γ′-tetranickel nitride, ε_biax = +1% in the (110) plane by DFT (r2SCAN) => magnetic moment per atom 0.38 μB/atom
hexagonal Cu2CoSe3 (P-6m2, hexagonal) by AM05 => magnetic moment per atom 0.32 μB/atom
tetragonal Cu2CoSiTe4 (I-42m, tetragonal) by DFT (PBEsol) (remark: not the ground state) => magnetic moment per atom 0.31 μB/atom
Cu2HfVO4 (P4/mmm), at 16 GPa by revPBE => magnetic moment per atom 0.29 μB/atom
ilmenite-type manganese metastannate, ε_biax = +3% in the (0001) plane by SCAN => magnetic moment per atom 0.00 μB/atom
tetragonal Ca2TiMnO6 (P4/mmm, tetragonal) by AM05 (remark: not the ground state) => magnetic moment per atom 0.30 μB/atom
cubic manganese diselenide (Fd-3m, cubic), lattice parameters set to MnS2 values by hybrid DFT (HSE06) => magnetic moment per atom 1.02 μB/atom; vs experiment: MnSe2 (P-3m1): saturation moment per atom 1.3 μB (monolayer, film, approximate, MBE-grown on GaSe-seeded GaAs)
CrTaSe4, 2D sheet, uniaxially strained by +1.6% along a shortest lattice vector by optB88-vdW => magnetic moment per atom 0.44 μB/atom
MnBi (P63/mmc) by DFT (PBE) => magnetic moment per atom 1.70 μB/atom; vs experiment: saturation moment per atom 1.98 μB (NiAs type, annealed above 200 C)
RhCo3 (Cmmm), +3% shear strain between [001] and [010] by DFT (PBE) => magnetic moment per atom 1.45 μB/atom
tetragonal Ba2TiRuO6 (P4/mmm, tetragonal) by hybrid DFT (HSE06) (remark: doubtful) => magnetic moment per atom 0.01 μB/atom
ThCr2Si2-type BaCo2As2 (I4/mmm, tetragonal) by DFT (PBEsol) => magnetic moment per atom 0.14 μB/atom